crystal & space group & method & formation energy from the elements [eV per atom] \\
\hline
La4Bi2PSe & P2/m & r2SCAN+rVV10 & -1.67 \\
Cs$_4$HBr$_2$Cl & No. 10 & r2SCAN+rVV10 & -1.64 \\